Task: estimate the HSE06 result for magnesium atom replacing sulfur in a free-standing 2H-MoS2 monolayer (remark: not checked against measurements).
Answer: formation energy when neutral, from hcp Mg and α-S 2.64 eV